First-principles data

formula, case, method, remark, log10 of the forward rate constant in site⁻¹ s⁻¹ at 200 °C and unit coverages, log10 of the forward rate constant in site⁻¹ s⁻¹ at 300 °C and unit coverages, log10 of the forward rate constant in site⁻¹ s⁻¹ at 400 °C and unit coverages, log10 of the backward rate constant in site⁻¹ s⁻¹ at 300 °C and unit coverages
the reaction Ru(EtCp)* + H* → Ru* + EtCpH* on Ru(10-15), EtCpH: 1-ethylcyclopentadiene, harmonic transition-state theory on rev-vdW-DF2, "this method missed its lab check on barriers; the saddle is only one stage's, and another may be higher; DFT didn't follow the whole path", -4.9, -1.6, 0.7, 6.3
the reaction SiBr* + H* → HBr* + Si* on Mo(321), -, harmonic transition-state theory on rev-vdW-DF2, "this method missed its lab check on barriers; probably too high; only an estimate, as no saddle converged", -7.0, -3.2, -0.6, 1.2